DFT results

PBEsol gives ZnTe [Cmcm] (on the lattice of MnTe) an average nearest-neighbor distance ⟨dNN⟩ of 2.751 angstrom and a mean distance between the zinc site and the 8 closest atoms of 2.822 angstrom.